compound & functional & remark & D(0 K) [eV] \\
\hline
gas-phase dissociation Sn(vinyl)2⁻ → Sn(vinyl)⁻ + C2H3 & ωB97M-V//ωB97X-D3(BJ) & not checked against measurements & 2.82 \\